{"compound": "YPd2Al3", "space_group": "P6/mmm", "system": "+3% biaxial strain in the (10-10) plane, other dimensions held", "method": "HSE06", "D(E) averaged from about 0.2 eV below to about 0.2 eV above EF [states/eV per atom]": 0.370, "elastic strain energy [meV per atom]": 26.96, "half-trace of the in-plane stress tensor (compression negative) [GPa]": 7.633}
{"compound": "RbCsI2O6", "space_group": "Pm", "method": "vdW-DF3-opt2", "directional harmonic mean hole mass ⟨1/mh*⟩⁻¹ [m_e]": 0.680}